Simulation summary

TM gives orthorhombic Cu3Pd3Mg2 (Pmmm, no. 47) an electronic density of states near the Fermi level (within about 0.4 eV) of 0.257 states/eV per atom. DFT-HSE06 gives arsenic on the germanium site (4-fold site) in orthorhombic GaPd4Y2Ge3 (C222, no. 21) (1 in 9) an electronic density of states near the Fermi level (within about 0.4 eV) of 0.394 states/eV per atom. BEEF-vdW predicts that tetragonal Ni6CoTi (P4/mmm, no. 123) has an electronic density of states near the Fermi level (within about 0.4 eV) of 1.104 states/eV per atom, an electron spin polarization in an energy window around EF of -57.23 % and a highest spin moment of any atom of 1.848 Bohr magnetons. rVV10 gives monoclinic Pd3Te2Se2 (Cm, no. 8) an electronic density of states near the Fermi level (within about 0.4 eV) of 0.480 states/eV per atom and an alloy formation enthalpy from the R-3m parent compounds Pd3Te4 and Pd3Se4 of 1.029 meV atom⁻¹. DFT-r2SCAN gives a neutral tin interstitial in hexagonal SnCa3 (P63/mmc, no. 194) (24-atom cell) an electronic density of states near the Fermi level (within about 0.4 eV) of 0.324 states/eV per atom. TM predicts that Nb4AlC3 (P63/mmc) has an electronic density of states near the Fermi level (within about 0.4 eV) of 0.322 states/eV per atom. DFT-r2SCAN gives a neutral fluorine vacancy defect (2-fold site) in tetragonal PdKRb2F6 (I4/m, no. 87) (30-atom cell) an electronic density of states near the Fermi level (within about 0.4 eV) of 0.217 states/eV per atom. DFT-HSE06 predicts that a neutral molybdenum-on-zirconium antisite defect (12-fold site) in tetragonal In3MoZr4 (P4/mmm, no. 123) (32-atom cell) has an electronic density of states near the Fermi level (within about 0.4 eV) of 0.503 states/eV per atom. HISS predicts that zinc on the copper site in rhombohedral AlCu2IrSc4 (R-3m, no. 166) (1 in 8) has an electronic density of states near the Fermi level (within about 0.4 eV) of 0.443 states/eV per atom. DFT-HSE06 predicts that Cd substituting for In in Zr2InAl (I-4m2) (20% Cd) has an electronic density of states near the Fermi level (within about 0.4 eV) of 0.492 states/eV per atom. DFT-r2SCAN gives Cd4SnSe2Te3 (C2) an electronic density of states near the Fermi level (within about 0.4 eV) of 0.147 states/eV per atom. DFT-PBEsol predicts that a neutral nickel-on-tantalum antisite defect (14-fold site) in orthorhombic Ni3Ta4 (Cmmm, no. 65) (28-atom cell) has an electronic density of states near the Fermi level (within about 0.4 eV) of 0.895 states/eV per atom. DFT-r2SCAN predicts that a neutral hafnium-on-titanium antisite defect (next to 3 C and 3 N) in rhombohedral Ti3HfC2N2 (R-3m, no. 166) (32-atom cell) has an electronic density of states near the Fermi level (within about 0.4 eV) of 0.309 states/eV per atom. HSEsol gives monoclinic V4Ta3HfC8 (Pm, no. 6) an electronic density of states near the Fermi level (within about 0.4 eV) of 0.318 states/eV per atom. DFT-HSE06 gives a neutral Si-on-Ge antisite in VW2GeSi5 (I4mm) (36-atom cell) an electronic density of states near the Fermi level (within about 0.4 eV) of 0.204 states/eV per atom. r²SCAN-L gives a neutral barium-on-sodium antisite defect (8-fold site) in cubic Ba6Na16N (Im-3m, no. 229) (46-atom cell) an electronic density of states near the Fermi level (within about 0.4 eV) of 0.815 states/eV per atom. TM predicts that trigonal In2PSb (P-3m1, no. 164) has an electronic density of states near the Fermi level (within about 0.4 eV) of 0.412 states/eV per atom. DFT-PBEsol predicts that monoclinic SnAg2Pd3 (P2/m, no. 10) has an electronic density of states near the Fermi level (within about 0.4 eV) of 0.328 states/eV per atom, a G_Hill of 35.52 GPa, a Hill Young's modulus EH of 98.88 GPa, a Poisson's ratio (Hill) of 0.392, an aggregate compressional wave velocity VP of 4.211 km/s and a transverse acoustic velocity vT in polycrystalline form of 1.776 km/s. r²SCAN+D3(BJ)+SOC predicts that a neutral selenium vacancy defect (next to 2 Sn and 1 Ta) in monoclinic Sn2TaZrSe8 (P2/m, no. 10) (36-atom cell) has an electronic density of states near the Fermi level (within about 0.4 eV) of 0.170 states/eV per atom. r²SCAN+D3(BJ)+SOC gives orthorhombic ZrIBr2 (Cmcm, no. 63) an electronic density of states near the Fermi level (within about 0.4 eV) of 0.514 states/eV per atom. DFT-PBEsol predicts that iron on the copper site in hexagonal CuSrGe (P-6m2, no. 187) (1 in 8) (remark: doubtful) has an electronic density of states near the Fermi level (within about 0.4 eV) of 0.594 states/eV per atom. DFT-HSE06 predicts that P substituting for B in AlB2-type CrB2 (P6/mmm) (25% P) has an electronic density of states near the Fermi level (within about 0.4 eV) of 0.147 states/eV per atom, an electron spin polarization in an energy window around EF of -25.95 %, a cell spin magnetic moment of 5.954 Bohr magnetons and a highest spin moment of any atom of 3.047 Bohr magnetons. DFT (LDA) gives Cd substituting for Al in Ti6AlAs2 (P-62m) (16.7% Cd) an electronic density of states near the Fermi level (within about 0.4 eV) of 0.719 states/eV per atom. DFT-r2SCAN predicts that orthorhombic AuPd5Mg2Ca4As8 (Amm2, no. 38) (close pair) has an electronic density of states near the Fermi level (within about 0.4 eV) of 0.336 states/eV per atom and an energy of the pair relative to the two isolated defects of 0.016 eV.